Computed values

When CH3C(O)NCH adsorbed on Rh(111) is calculated with optB88-vdW//rev-vdW-DF2 (remark: the same calculation in rev-vdW-DF2 missed its lab check; some starts fell apart, so it may be short-lived), the ΔE$_{form}$ (ref. CH$_{4}$(g), NH$_{3}$(g), H$_{2}$O(g), H$_{2}$(g)) is 3.05 eV.